Within r2SCAN+rVV10, LiBa2Pd in R3m, No. 160 (remark: the magnetic order is undecided) is found to have a net magnetization of 0.0 μ_B/atom.
lithium triniobate(001) in P21/c, No. 14 was studied in DFT (r2SCAN), where its surface energy per unit area equals 0.7 J m-2.
Sr3La(CN2)2F5(010) in Cm, No. 8 was studied in r2SCAN+rVV10, where its surface energy per unit area equals 0.9 J m-2.
BiRhTe in P213, No. 198 was studied in r2SCAN's bands fitted to HSE06's (with spin-orbit coupling), where its band-gap energy of the bands employed, from HSE06 with spin-orbit coupling (SOC) equals 0.27 eV.
Hf2AlSi in Amm2, No. 38 was studied in DFT (r2SCAN), where its twice the first moment of the Eliashberg function α²F(ω) equals 167.2 meV² and its ω_log (r2SCAN) equals 16.1 meV.
Within DFT (r2SCAN), chalcopyrite CuBS2 is found to have an electronic contribution to the dielectric constant from r2SCAN of 7.80.
Within DFT (r2SCAN), Y11Ag4In9(210) in Cmmm, No. 65 is found to have a surface energy per unit area of 1.2 J m-2.
Ruddlesden–Popper Ba3Zr2O7 was studied in r2SCAN+rVV10, where its volumetric mass density equals 6.13 g/cm3, its signed distance to the hull of all other phases (positive above) equals -1 meV atom⁻¹ and its atomisation energy per atom equals 6.74 eV/atom.
Within the bands' velocities (r2SCAN, with PBEsol's spin-orbit correction), Sc4GeTe3 in R-3m, No. 166 (spin-orbit: if heavy) is found to have a ħω_p (r2SCAN, incl. any SOC correction) of 3.12 eV.
Tl2SnP2S6 in P-3m1, No. 164 was studied in hybrid DFT (HSE06), where its p-type Fermi surface complexity factor calculated with the HSE06 hybrid functional equals 5.5, its smallest eigenvalue of the HSE06 hole effective mass tensor equals 0.34 m_e, its HSE06 hole effective mass along the heaviest direction equals 1.28 m_e, its smallest HSE06-calculated vertical energy distance from the hole band to the next band near the VB edge equals 0.00 eV, its assured hole Fermi surface complexity factor (HSE06) equals 5.5 and its assured m*_DOS,h (HSE06) equals 2.06 m_e.
Within G0W0@r2SCAN, with spin-orbit coupling where it matters, at 300 K, zinc-blende AlAs in F-43m is found to have a m*_DOS (holes, G0W0) of 0.99 m_e.
RbErO2 in R-3m, No. 166 was studied in a model fitted to full electron-phonon transport (PBEsol, on bands fitted to HSE06's) (remark: not converged), where its optimal orientation-averaged n-type S²σ from a model fitted to full e-ph matrix elements equals 7.6 μW/(cm K²).
VCo(331) in Fd-3m, No. 227 was studied in DFT (r2SCAN), where its E_vac − E_F equals 4.2 eV.
Within Boltzmann equation in r2SCAN, Sr3Ga4O9 in P-1 is found to have a fraction of the phonon thermal conductivity carried by interband tunneling at 300 K (r2SCAN BTE) of 21.33 %, a max/min LTC anisotropy at 300 K (DFT-r2SCAN + BTE) of 1.40, a lowest directional κ_L at 300 K (r2SCAN) of 1.75 W/m·K, a mean ratio of phonon line width to phonon frequency at 300 K (DFT-BTE, r2SCAN) of 2.65 % and a Tr(κ_L)/3 at 300 K from DFT (r2SCAN) and the Boltzmann transport equation of 2.12 W/m·K.
Mg4VO5 in C2/m, No. 12 was studied in HSE06, on the structure from r2SCAN+U, where its ion-clamped dielectric constant equals 3.37.
Os2TaAl in Fm-3m, No. 225 was studied in r2SCAN, with independent particles, where its Im(ñ) of the film at 365 nm equals 3.10 and its film n at 365 nm equals 5.51.